an isolated neutral He–Hg atom pair (most stable electronic state found) was studied in scalar-relativistic r2SCAN, where its HOMO level at 0.1 Å separation equals -4.07 eV, its HOMO level at 0.125 Å separation equals -4.04 eV, its HOMO level at 0.15 Å separation equals -4.01 eV, its HOMO level at 0.2 Å separation equals -3.98 eV, its HOMO level at 0.25 Å separation equals -3.95 eV and its HOMO level at 0.3 Å separation equals -3.88 eV.
A C atom (bonded to O and 2 C, and to Ti of the surface) of intact adsorbed acetone on pristine TiN(100) (coverage 0.86 × 10¹⁴ cm⁻²) was studied in RPBE ΔSCF on r2SCAN+rVV10 geometries (remark: not checked against measurements), where its core-level C 1s binding-energy shift (relative to C bonded to O and 2 C in gaseous acetone, after adding the adsorbate-free surface's work function) equals -6.17 eV.